DFT results

Task: estimate the r²SCAN with HSE06 band edges result for N on O's site in ZnInGaO4 [R3m] (site 3a at 0 0 0.1).
Answer: zero phonon line (hole capture at charge -1) 2.38 eV, relaxation energy (hole capture at charge -1) 0.81 eV, mean phonon energy (hole capture at charge -1) 52 meV, lower bound on the Huang Rhys factor (hole capture at charge -1) 15.7, classical barrier to nonradiative capture (hole capture at charge -1) 0.77 eV and emission peak if radiative (hole capture at charge -1) 1.57 eV

Task: estimate the PBE0 result for a fluorine atom occupying an oxygen lattice site (FO) in zircon (ZrSiO₄) (remark: the host may rearrange around F_O(-1)).
Answer: transition level above valence band (+1/-1) 5.81 eV

Task: estimate the r²SCAN with HSE06 band edges result for an antimony atom occupying a tin lattice site (SbSn) in wurtz-stannite Li₂CdSnS₄.
Answer: transition level above valence band (+1/0) 2.00 eV, transition level below conduction band (+1/0) 1.06 eV, transition level above valence band (0/-1) 2.13 eV and transition level below conduction band (0/-1) 0.94 eV

Task: estimate the r²SCAN+rVV10 result for the (001) surface of Cs2Au2SnS4 [Fddd] (ending in CsAu over 2 S).
Answer: tensile surface stress averaged over directions 0.2 N/m

Task: estimate the HSE06 result for a configurationally random alloy of Hf₀.₂₅₉Ti₀.₇₄₁Se₂ [P3̄m1].
Answer: theoretical least direct gap 0.92 eV

Q: What does HSE06 give for a chlorine atom occupying an oxygen lattice site (ClO) in CaNb₂O₄ [Pbcm] (site 4d at 0.49 0.64 0.25) (remark: further charges may be stable)?
A: The transition level above valence band (+1/-1) is 0.99 eV and the transition level below conduction band (+1/-1) is 1.08 eV.

Q: What does r²SCAN+rVV10 with HSE06 band edges give for a tellurium atom occupying an antimony lattice site (TeSb) in SbAs₃Se₆ [P2₁/m] (in the growth that favours it most)?
A: The formation energy with Fermi level in mid gap is 0.27 eV.

Q: What does r²SCAN give for a (110)-oriented alpha-PbO2-type MgF₂ surface (top layer F, then Mg)?
A: The filled surface states above valence top is 0.75 eV, the empty surface states below conduction bottom is 0.11 eV and the tensile surface stress averaged over directions is -0.1 N/m.

Task: estimate the r²SCAN result for a (112)-oriented TbRhIn₅ surface [P4/mmm] (top layer 2 In, then TbRhIn).
Answer: work function 4.21 eV

Q: What does r²SCAN+rVV10 give for a (101̄)-oriented Ca₆Te₅Se surface [C2/m] (top layer Ca, then Ca₄Te₅Se, from the bulk band edges)?
A: The electron affinity is 2.83 eV.

Task: estimate the r²SCAN with HSE06 band edges result for Se vacancy in ZnAl2Se4 [I-4] (in the growth that favours it most).
Answer: formation energy with Fermi level in mid gap 1.80 eV

Q: What does r²SCAN give for Ag and Ca on each other's sites in Ca2Ag7 [Cmcm] (charge: 0)?
A: The energy to exchange two nearby atoms is 1.32 eV.